the reaction AlCl2* → AlCl* + Cl* on Al-terminated θ-CuAl2(001); RPBE//rev-vdW-DF2; energy barrier for the surface reaction from the adsorbed initial state: 0.35 eV
monoclinic hafnium oxide, pair made of a hydrogen interstitial and strontium on the hafnium site, net spin 1 μB at charge 0 and 0 μB at charge -1; HISS (remark: one charge is never the lowest (negative U); such values missed their lab check); lattice relaxation energy in charge state 0, starting from the relaxed structure of charge state -1: 1.43 eV; dimensionless Huang–Rhys coupling constant S for the defect relaxing in charge state 0 from its charge -1 geometry: 42; effective phonon frequency ħΩ for charge state 0 in the 0/-1 configuration coordinate diagram: 30 meV; lattice relaxation energy in charge state -1, starting from the relaxed structure of charge state 0: 1.75 eV; dimensionless Huang–Rhys coupling constant S for the defect relaxing in charge state -1 from its charge 0 geometry: 52; effective phonon frequency ħΩ for charge state -1 in the 0/-1 configuration coordinate diagram: 30 meV
the gas-phase reaction Al(NEt2)3 → AlH(NEt2)2 + EtN=CHMe; transition-state theory on CCSD(T)//PBE0-D3(BJ) (remark: not checked against measurements); log10 of the high-pressure-limit unimolecular rate constant k∞ in s⁻¹ at 200 °C: -4.8; log10 of the high-pressure-limit unimolecular rate constant k∞ in s⁻¹ at 300 °C: -1.7; log10 of the high-pressure-limit unimolecular rate constant k∞ in s⁻¹ at 400 °C: 0.5
an isolated pair of neutral C and Pb atoms, lowest electronic state found, relative to the separate atoms; scalar-relativistic LDA (remark: not checked against measurements; lacks spin-orbit coupling, which matters here); interaction energy at a separation of 1.4 Å: 5.112 eV; interaction energy at a separation of 1.5 Å: 1.329 eV; interaction energy at a separation of 1.6 Å: -0.965 eV; interaction energy at a separation of 1.8 Å: -3.222 eV; interaction energy at a separation of 2 Å: -4.013 eV
wurtzite AlN with 16.7% Gd on the cation sublattice, (0001) film at +2% biaxial strain, one quasi-random Al40Gd8N48 cell; r2SCAN (remark: the same calculation in r2SCAN+rVV10 missed its lab check); thickness coupling coefficient kt²: 11.3 %
GaF3(01-12) at its fivefold site, reaction Ga* + 3 F* + HCl(g) → Ga vacancy + GaF2Cl(g) + HF(g) at a top Ga atom (originally bonded to 5 F), 2.01 nm² cell; RPBE//r2SCAN+rVV10 (remark: r2SCAN+rVV10 missed its lab check on which materials etch); overall reaction energy, normalised to the number of atoms removed: 1.89 eV
surface reaction WCl6(ads) + Si(CH3)3(ads) → WCl5(ads) + SiCl(CH3)3(ads) on W(110); r2SCAN+rVV10//rev-vdW-DF2 (remark: this method puts whole depositions too far uphill); energy of reaction with all species adsorbed separately: -2.31 eV
diffusion of cobalt atoms through the body-centred cubic niobium lattice; r2SCAN (remark: this method missed its lab check); migration barrier of the Co interstitial or interstitialcy: 0.05 eV
wurtzite GaN with Dy on 25% of the cation sites, stress-free, one quasi-random Ga36Dy12N48 cell; r2SCAN+rVV10; volume per cation site: 25.49 Å3; ratio of the c to the a lattice parameter: 1.582; ū (cell-averaged internal parameter): 0.3852
MoF5 + SiCl3 → MoF4 + SiCl3F reaction with all species adsorbed on Si-terminated Mo3Si(110); rev-vdW-DF2 (remark: further bonds break past the saddle); breaking Mo-F bond distance at the TS: 1.90 angstrom; r(F···Si) of the newly forming bond in the transition structure: 2.96 angstrom; ν‡ (magnitude of the imaginary frequency, fixed slab): 75 cm-1; net Bader charge on the adsorbate in the activated complex: -2.08 e; zero-point energy correction to the forward activation energy: -0.01 eV
otherwise hydrogen-covered silicon (001)-(2×1) surface, reaction SiH3CH3(g) → SiH2CH3* + H* (dissociative adsorption) at the two atoms of one dimer (bare Si and bare Si), 2.36 nm² cell; transition-state theory on r2SCAN+rVV10 (remark: this method missed its lab check on barriers); log10 of the reaction rate per free site in s⁻¹ from the gas at 1 Torr and 400 °C: 2.9; log10 of the reaction rate per free site in s⁻¹ from the gas at 1 Torr and 600 °C: 2.6; log10 of the reaction rate per free site in s⁻¹ from the gas at 1 Torr and 800 °C: 2.5; log10 of the reaction rate per free site in s⁻¹ from the gas at 1 Torr and 1000 °C: 2.4; log₁₀ of the first-order rate constant for reaction from the adsorbed state, in s⁻¹, at 400 °C: 10.3; log₁₀ of the first-order rate constant for reaction from the adsorbed state, in s⁻¹, at 600 °C: 10.7
gas-phase dissociative ionization e⁻ + GeCl3(dmp) → GeCl2(dmp)⁺ + Cl + 2 e⁻, dmp: 3-dimethylaminopropyl; ωB97M-V//ωB97X-D3(BJ) (remark: not checked against measurements); thermochemical threshold at 0 K: 9.11 eV
clean Ru(0001) surface, bis(ethylcyclopentadienyl)ruthenium adsorbed on a full inhibitor layer of trimethylamine (bound by NMe3 → C3H8N* + ½ H2; 3.2 per nm²), 1.57 nm² cell, gas at 10 Pa; transition-state theory on r2SCAN+rVV10 (remark: not checked against measurements; with estimated vibrations); log10 of the equilibrium fractional coverage by the intact molecule at 250 °C, ignoring reactions: -7.2
a-InGaZnO (In:Ga:Zn = 5:1:6), In atom (neighbours O at 2.14, 2.16, 2.16, 2.17 and 2.27 Å; nearest metal Zn at 3.00 Å; 3.46 Å from the defect) at interstitial H (charge 0; as H on metal; nearest metals Zn at 1.8 Å, Zn at 1.8 Å, In at 2.1 Å, Zn at 2.9 Å and In at 3.5 Å); r2SCAN (remark: a learned potential made the glass; the structure isn't a minimum in HSE06; this form is never the stable one in HSE06); s-channel spin population in the atom's projector augmented-wave sphere: -0.002 electrons; p contribution to the atom's net spin in its projector augmented-wave (PAW) sphere: -0.002 electrons; d component of the site-projected spin magnetisation (PAW sphere): 0.000 electrons
gas-phase reaction [AlH2Et]2 → 2 AlH2Et; a collision-limit estimate on PBE0-D3(BJ) (remark: not checked against measurements); log10 k∞ (s⁻¹), upper bound, 200 °C: 2.3; log10 k∞ (s⁻¹), upper bound, 300 °C: 5.4; log10 k∞ (s⁻¹), upper bound, 400 °C: 7.6
gaseous Ir(PMe3), name: (trimethylphosphine)iridium; binary-encounter-Bethe (BEB) theory on Hartree-Fock orbitals with an ωB97M-V threshold (remark: not checked against measurements; Hartree-Fock's electronic state may differ from DFT's); maximum total electron-impact ionization cross section: 19.5 Å²; electron energy at the peak of the ionisation cross section: 68 eV
O-site vacancy in 1:1 In:Ga amorphous oxide (cation atomic ratio), 180-atom sample no. 4; DD-PBE0 + transition-state theory with r2SCAN prefactors (remark: a learned potential made the glass; not checked against measurements; corrected for the glass's own relaxation); log10 D (cm²/s) at 100 °C, EF at the CBM, with trapping in charge state 0: -31.7; log10 D (cm²/s) at 200 °C, EF at the CBM, with trapping in charge state 0: -24.8; log10 D (cm²/s) at 300 °C, EF at the CBM, with trapping in charge state 0: -20.3; log10 D (cm²/s) at 400 °C, EF at the CBM, with trapping in charge state 0: -17.1
a-InGaZnO (In:Ga:Zn = 4:2:3), O atom (bonded to 2 In, 1 Ga and 1 Zn; 2.93 Å from the defect) at an O vacancy holding two H (charge 0; as two H on metals; the missing O was bonded to 3 In; nearest metals In at 1.9 Å, In at 2.2 Å, In at 2.3 Å, Zn at 2.9 Å and Zn at 3.2 Å); r2SCAN (remark: not checked against measurements; a learned potential made the glass; with the core hole its sign may differ); initial-state O 1s core-level binding energy shift relative to the O average in the defect-free film: 0.15 eV; initial-state contribution to the O 1s binding energy shift, referenced to the same atom with no defect present: -0.14 eV
carbon in Fd-3m, gold on a lattice site; r2SCAN with HSE06 band edges; most positive stable charge: 2 e; lower limit of the stable charge states: -2 e
amorphous Ga-Zn oxide (Ga:Zn = 1:2), Ga atom (bonded to 4 O; 2.47 Å from the defect) at interstitial H (charge -1; as a hydroxyl; nearest metals Zn at 2.4 Å, Ga at 2.5 Å, Zn at 2.5 Å, Zn at 2.5 Å and Ga at 3.0 Å); HSE06 on r2SCAN geometries (remark: such values missed their lab check; a learned potential made the glass; metals trap two of the electrons, and in HSE06 such forms are almost never as stable as charge +1; the sign means little, as η is near 1); C_Q(⁷¹Ga): -20.1 MHz
Al on Mo's site in a stack of monoclinic HfO2(010) between Mo(110) electrodes with 5.6 more O per nm², in the electrode's outer plane at interface 1, at a site bonded to 9 Mo + 2 O, 9.4×10¹³ per cm²; LAK (remark: one site in one model; not checked against measurements); formation energy at the electrode's Fermi level (against fcc Al and bcc Mo): -1.12 eV
bare TiN(100), ordered monolayer of the phosphonic acid C12H27O3P (R-PO(OH)2 → RPO3* + H2, R = dodecyl), 3.2 molecules per nm², 2 per cell; BEEF-vdW on rev-vdW-DF2 geometries (remark: not checked against measurements); energy of reaction per attached molecule starting from the unfunctionalised substrate and the gas (negative if downhill): -3.55 eV; work function Φ of the uncoated substrate: 3.14 eV
Au in Fm-3m, jump of one solute Sb atom into a neighboring Au vacancy, 2.92 Å jump with fractional vector 0, 0.5, 0.5; PBEsol + a wind-force scattering model (remark: the same calculation in r2SCAN missed its lab check); electron-wind parameter K = ρZ_wind for I ∥ jump vector, counted negative when the wind drives the atom along the electron flow: -447 μΩ-cm
the reaction RhO2* → RhO* + O* on Rh(111); harmonic transition-state theory on RPBE//rev-vdW-DF2; log10 of the forward rate constant in s⁻¹ at 200 °C: 10.6; log10 of the forward rate constant in s⁻¹ at 300 °C: 11.0; log10 of the forward rate constant in s⁻¹ at 400 °C: 11.3; log10 of the backward rate constant in site⁻¹ s⁻¹ at 300 °C and unit coverages: 11.5